[hybrid DFT (HSE06)] La4Ga3FeO12 (P-1): density = 7.069 g/cm³, average distance from each atom to its closest neighbor = 2.066 angstrom, a-axis lattice constant = 5.530 angstrom, lattice constant b = 5.515 angstrom, lattice parameter c = 7.801 angstrom, average nearest-neighbor distance at the 6-coordinate Fe site = 2.009 angstrom
[DFT (r2SCAN)] Co2AgCuAl6 (P3m1): density = 5.125 g/cm³, average distance from each atom to its closest neighbor = 2.398 angstrom, a-axis lattice constant = 4.075 angstrom, lattice parameter c = 10.16 angstrom, average nearest-neighbor distance at the 11-coordinate Co site = 2.546 angstrom
[DFT (r2SCAN)] NiWSe4 (No. 13): density = 8.036 g/cm³, average distance from each atom to its closest neighbor = 2.422 angstrom, a-axis lattice constant = 5.432 angstrom, lattice constant b = 6.978 angstrom, lattice parameter c = 6.091 angstrom, angle β between the conventional lattice vectors a and c = 91.53 °
[DFT (PBEsol)] TiAu2Ag6 (No. 12): density = 12.12 g/cm³, average distance from each atom to its closest neighbor = 2.790 angstrom, a-axis lattice constant = 12.58 angstrom, lattice constant b = 3.985 angstrom, lattice parameter c = 6.302 angstrom, angle β between the conventional lattice vectors a and c = 109.2 °
[DFT (r2SCAN)] PdPt5B2 (No. 71): density = 16.96 g/cm³, average distance from each atom to its closest neighbor = 2.260 angstrom, a-axis lattice constant = 3.431 angstrom, lattice constant b = 5.486 angstrom, lattice parameter c = 11.48 angstrom, mean first-shell distance at the Pt site = 2.233 angstrom
[DFT (r2SCAN)] HgAl4As4Se (No. 160): density = 4.768 g/cm³, average distance from each atom to its closest neighbor = 2.455 angstrom, a-axis lattice constant = 4.053 angstrom, lattice parameter c = 50.47 angstrom, average nearest-neighbor distance at the 4-coordinate Al site = 2.463 angstrom
[DFT (r2SCAN)] magnesium hexafluorostannate (No. 123), ordered, space group P4/mmm, 67% unlike pairs: density = 3.437 g/cm³, average distance from each atom to its closest neighbor = 1.962 angstrom
[hybrid DFT (HSE06)] RbLiSnF6 (No. 149): density = 3.471 g/cm³, average distance from each atom to its closest neighbor = 2.084 angstrom, a-axis lattice constant = 5.407 angstrom, lattice parameter c = 6.143 angstrom, average nearest-neighbor distance at the 6-coordinate Sn site = 1.979 angstrom
[HSE06+D3] wurtzite magnesium telluride (No. 186): density = 3.809 g/cm³, average distance from each atom to its closest neighbor = 2.780 angstrom, a-axis lattice constant = 4.541 angstrom, lattice parameter c = 7.415 angstrom, shortest Mg nearest-neighbor distance = 2.780 angstrom [measured: density = 3.85 g/cm³ (wurtzite), a = 4.52, c = 7.33 Å (wurtzite)]
[DFT (r2SCAN)] Ti2Mo3 (C2/m): density = 8.033 g/cm³, average distance from each atom to its closest neighbor = 2.688 angstrom, a-axis lattice constant = 12.87 angstrom, lattice constant b = 4.451 angstrom, lattice parameter c = 2.791 angstrom, angle β between the conventional lattice vectors a and c = 97.29 °
[DFT (PBEsol)] MnFe5Al4 (No. 123) (remark: doubtful): density = 6.505 g/cm³, average distance from each atom to its closest neighbor = 2.432 angstrom, a-axis lattice constant = 2.817 angstrom, lattice parameter c = 14.23 angstrom, mean first-shell distance at the Fe site = 2.530 angstrom
[DFT (PBEsol)] MgTaAg6 (No. 123): density = 10.38 g/cm³, average distance from each atom to its closest neighbor = 2.875 angstrom, a-axis lattice constant = 4.068 angstrom, lattice parameter c = 8.244 angstrom, average nearest-neighbor distance at the 12-coordinate Ag site = 2.889 angstrom
[DFT (r2SCAN)] ordered HfZrCSe0.5S0.5 (No. 156), ordered, space group P3m1, 5% unlike pairs: density = 8.937 g/cm³, average distance from each atom to its closest neighbor = 2.413 angstrom
[DFT (r2SCAN)] Ca2TiS2Se2 (No. 139): density = 3.559 g/cm³, average distance from each atom to its closest neighbor = 2.566 angstrom, a-axis lattice constant = 4.645 angstrom, lattice parameter c = 15.14 angstrom, average nearest-neighbor distance at the 6-coordinate Ti site = 2.413 angstrom
[DFT (r2SCAN)] Sr3Cd2SnGe (No. 12): density = 5.012 g/cm³, average distance from each atom to its closest neighbor = 3.014 angstrom, a-axis lattice constant = 6.745 angstrom, lattice constant b = 19.81 angstrom, lattice parameter c = 6.740 angstrom, angle β between the conventional lattice vectors a and c = 92.34 °
[DFT (r2SCAN)] Hf3Pd2Ni2P4 (No. 6): density = 9.669 g/cm³, average distance from each atom to its closest neighbor = 2.393 angstrom, a-axis lattice constant = 6.391 angstrom, lattice constant b = 3.726 angstrom, lattice parameter c = 7.138 angstrom, angle β between the conventional lattice vectors a and c = 91.21 °